Compound  Space group  Functional  Result
YSc₂Ni₃  P4/mmm, tetragonal  r2SCAN  modulus of rigidity 43.1 GPa; tensile modulus 114 GPa; Poisson's ratio (μ) 0.32; crystal density 5.88 g/cc; bulk modulus of elasticity 106 GPa; universal elastic anisotropy index 0.03
Ti3Ni2Pd  P4/mmm  r2SCAN  resistivity × MFP, worst axis 76.3 ×10⁻¹⁶ Ω m²
Zr₅CAs₃  P6₃/mcm, hexagonal  r2SCAN  ΔEf -1.15 eV/atom
ErPS  Pnma, orthorhombic  r2SCAN  atomic volume 19.3 Å³/atom
Ba₃SrRu₂O₉  P3̄m1, trigonal  r2SCAN  K0 108 GPa
La7MnCl12  R-3  r²SCAN+rVV10  La–Mn nearest-neighbor distance 2.74 Å; La–Cl nearest-neighbor distance 2.84 Å
Ca₃Ru  Pnma, orthorhombic  r2SCAN  interband imaginary permittivity ε″ at 0.5 eV 48; interband imaginary permittivity ε″ at 0.75 eV 41; interband imaginary permittivity ε″ at 1 eV 30; interband imaginary permittivity ε″ at 1.25 eV 24; interband imaginary permittivity ε″ at 1.5 eV 20; interband imaginary permittivity ε″ at 2 eV 17
CoTi₂O₂(PO₄)₂  P2₁/c, monoclinic  r²SCAN+U  second-order elastic constant C44 69.1 GPa; second-order elastic constant C55 57.2 GPa; second-order elastic constant C66 73.6 GPa; second-order elastic constant C15 30.5 GPa; second-order elastic constant C25 19.3 GPa; second-order elastic constant C35 15.6 GPa
CuCrHfS₄  P2/m, monoclinic  r²SCAN shifted to the HSE06 gap  computed E_onset − Eg 0.02 eV; direct optical absorption onset E_onset at 10 μm⁻¹ 1.78 eV; absorption coefficient at 589 nm from direct transitions 18 per μm; maximum theoretical PV efficiency for a 0.5-micrometer-thick absorber (direct absorption only) 31.9 %
HfPd₂Pt  Cmcm, orthorhombic  r2SCAN  Drude plasma frequency 3.38 eV; root-mean-square Fermi velocity 5.30 ×10⁵ m/s; ρ·λ 26.1 ×10⁻¹⁶ Ω m²; minimum plasma frequency 2.77 eV; max. plasma freq. 4.09 eV; resistivity × MFP along the best axis 15.9 ×10⁻¹⁶ Ω m²
Nd₃Ti₄O₁₂  Pnma, orthorhombic  r²SCAN+U  electron effective mass along the b axis 1.2 m0; electron effective mass along the c axis 3.0 m0; effective electron mass in the a direction 5.4 m0
Zr₂Nb₄Au₃C₃  C2/c, monoclinic  r2SCAN  number of electrons in occupied 4d states per Zr atom 2.8; centroid of the occupied Zr 4d PDOS (EF = 0) -2.83 eV; number of electrons in occupied 4d states per Nb atom 4.1; centroid of the occupied Nb 4d PDOS (EF = 0) -3.08 eV; number of electrons in occupied 5d states per Au atom 9.5; centroid of the occupied Au 5d PDOS (EF = 0) -4.84 eV
BaAu₂GaSn  P4/nmm, tetragonal  r2SCAN  number of electrons in occupied 4p states per Ga atom 2.5; centroid of the occupied Ga 4p PDOS (EF = 0) -3.01 eV; number of electrons in occupied 5s states per Sn atom 1.7; centroid of the occupied Sn 5s PDOS (EF = 0) -7.15 eV; number of electrons in occupied 5p states per Sn atom 3.0; centroid of the occupied Sn 5p PDOS (EF = 0) -2.90 eV
BaLa3S4  P63/mmc  r²SCAN+rVV10  ΔEf -2.44 eV/atom
CaZn2Si2O7·H2O  Aea2  r2SCAN  K0 101 GPa
LiScIn₂Cl₆  Fm3̄m, cubic  r²SCAN with spin–orbit coupling  valence-band spin splitting 0.00 meV; spin-splitting parameter α of the valence band 0.00 eV Å; conduction-band spin-orbit splitting ΔSO 0.006 eV; spin-orbit-induced spin splitting in the conduction band 0.00 meV; spin-splitting strength α in the conduction band 0.00 eV Å